Within r²SCANh, Ti4SnO10 (P-1, No. 2) is found to have a magnetic moment of 0.00 μB per atom.